Simulation summary

According to harmonic transition-state theory on r2SCAN+rVV10//rev-vdW-DF2, the reaction cyclo[CH2CH2CH2CH2CH2CH]* → cyclo[CH2CH2CH2CH2CHCH]* + H* on Cu(111) (remark: the same calculation in rev-vdW-DF2 missed its lab check on barriers) has a 200 °C forward rate constant, log10(k/s⁻¹) of 6.6, a 300 °C forward rate constant, log10(k/s⁻¹) of 7.8, a 400 °C forward rate constant, log10(k/s⁻¹) of 8.7 and a log10 of the reverse rate constant in s⁻¹ at 300 °C, per site at unit coverages of 4.7.

According to DD-PBE0 + transition-state theory with r2SCAN prefactors, an O vacancy in amorphous In-Ga-Zn oxide (In:Ga:Zn = 1:2:1) (171-atom sample no. 2) (remark: a learned potential made the glass; not checked against measurements; corrected for the glass's own relaxation) has an Ea(D) of the defect (q = +2, 100–400 °C) of 1.16 eV and a common logarithm of the pre-exponential diffusion constant D₀ in cm² s⁻¹, charge state +2, 100 to 400 °C of -3.1.

At the DFT-r2SCAN level, Sn on Si's site next to interstitial O in alpha-quartz SiO2 (P3221) (charge +2, C1 symmetry, local vibrational mode: the only one, mainly a stretch of O-O) shows a mode kinetic energy fraction on the defect O of 0.50, a modal KE fraction (O neighbor, 1.23 Å from defect O) of 0.49 and a vibration angle of the defect's O atom with respect to the c-axis of 75 deg.

According to optB88-vdW//rev-vdW-DF2, the reaction CNH* → NH* + C* on Sc/Si-terminated ScSi(010) (axes c < a < b) (remark: the same calculation in rev-vdW-DF2 missed its lab check; the program warned about an electronic state) has a reaction barrier measured from the adsorbed reactant of 1.09 eV.

According to r2SCAN+rVV10//rev-vdW-DF2, the reaction H2* + I* → HI* + H* on Si-terminated TiSi(210) (axes b < c < a) (remark: the same calculation in rev-vdW-DF2 missed its lab check) has an E_act vs. separately adsorbed reactants of 1.46 eV.

According to rev-vdW-DF2, In on Te's site in free-standing monolayer 2H-MoTe2 (remark: a lower bound, as the guest's own compounds aren't counted; not checked against measurements) has an E_f(q = 0), Mo-rich, μ_In = μ(solid In) of 2.22 eV and an E_f(q = 0), Te-rich, μ_In = μ(solid In) of 2.49 eV.

At the DFT-r2SCAN level, Se_{Si} in zinc-blende Si0.5Ge0.5 (ordered-alloy cell, N↑ − N↓ equivalent to 0 μB with defect charge +2 and 1 μB with defect charge +1) shows a generalised configuration coordinate offset ΔQ between the +2 and +1 charge states of 0.60 amu^½ Å and a max. atomic displacement, +2/+1 of 0.02 Å.

At the r2SCAN on HSE06 geometries level, the v_{Si}–O_{i} pair in 4H-SiC (4H polytype, charge -1, spin 1/2, on the hexagonal site of Si, about Cs symmetry, nucleus: C with 3 Si at 1.82 to 1.84 Å, with the most spin) (remark: in a test radical the isotropic part was over 25% off the all-electron value) shows a ¹³C Fermi contact term a of 166 MHz and a ¹³C anisotropic hyperfine parameter b (A∥ = a + 2b) of 61.7 MHz.